{"compound": "InGaZnO4 (amorphous, low density, 5.24 g/cm³)", "system": "O atom (bonded to 1 In and 2 Zn at 1.91 to 2.01 Å), defect-free quenched configuration #6", "method": "LAK on r2SCAN geometries", "remark": "such values missed their lab check; a learned potential made the glass; the sign means little, as η is near 1", "quadrupole coupling C_Q of ¹⁷O [MHz]": -4.31}